Calculations on TiCoNiAl (F-43m) with DFT-HSE06 yield a near-Fermi-level density of states (DOS, window half-width ≈ 0.4 eV) of 0.164 states/eV per atom and a spin polarization near EF of 99.74 %.
Calculations on HfNi2Si2 (I4/mmm) (+1% uniaxial strain along [110], other dimensions held) with DFT-r2SCAN yield a mean NN distance of 2.374 Å, a shortest Si–neighbor distance in the first coordination shell of 2.250 Å and a longest Si bond length in the first coordination shell of 2.303 Å.
Calculations on W2AlInS8 (C2/m) (C2/m order with 100% unlike pairs) with rMS-RPBEl yield a directional harmonic mean hole mass ⟨1/mh*⟩⁻¹ of 0.422 mₑ.
Calculations on trigonal ZrSiC2 (P3m1) ((0001) in-plane biaxial strain of +1.5%, no out-of-plane cell relaxation) with DFT-r2SCAN yield a CBM effective mass of 0.35 mₑ.
With HSE12s, we obtain for tetragonal Bi2PdU (P4/nmm) a net magnetic moment μ of 0.00 Bohr magnetons per atom.
With DFT-PBEsol, we obtain for triclinic RuNiCo6Rh4 (P-1) an average volume per atom of 11.8 Å^3/atom.
Calculations on orthorhombic Ge5SiC4 (Imm2) (at 9 gigapascals) with r2SCAN+rVV10 yield a near-Fermi-level density of states (DOS, window half-width ≈ 0.2 eV) of 0.159 states/eV per atom.
With evGW0@r2SCAN, we obtain for orthorhombic CO2 (Pbcn) (at 4.5 gigapascals) a calculated band gap of 10.94 eV.